Computed values

## triclinic Cu₂SrSiS₃Se [P1, No. 1], (001) biaxial strain, ε∥ = +1.6%, ε⊥ = 0
r²SCAN results
εs: 10.7

## triclinic Al₄Te₃SeAt₄ [P1, No. 1], under 2 GPa pressure
r²SCAN+D3(BJ) results
volume: 32.9 Å³ per atom

## orthorhombic AlAgTa [Imma, No. 74]
MACE-MPA-0 (machine-learned potential) results
volume: 16.4 Å³ per atom

## orthorhombic V₂ZrO₄ [Imma, No. 74]
r²SCAN results
harmonic mean of the directional hole effective masses: 1.254 m_0
largest single-site spin moment (m_max): 2.128 μB

## orthorhombic Ca₂SrSe₃ [Immm, No. 71]
DD-r²SCANH results
theoretical Eg: 3.72 eV

## Nb2Cr [I4/mcm]
r²SCAN+rVV10 results
average DOS within approximately ±0.2 eV of the Fermi level: 1.159 states/eV per atom

## LiOsF6 [P312]
GGA-PBEsol results
remark: doubtful: two programs disagree under PBEsol
enthalpy of formation: -2.11 eV atom⁻¹

## triclinic SeTe₂ [P1, No. 1], (001) biaxial strain, ε = +0.5%
rVV10 results
remark: without LO-TO splitting
ω_max(Γ): 156 cm-1